According to DFT (r2SCAN), Ta2NbVO10 (Pm) (remark: doubtful: it includes the strain energy of another functional's geometry) has an energy of mixing from TaVO5 and TaNbO5 in the Pmn21 structure of 3.061 meV/atom.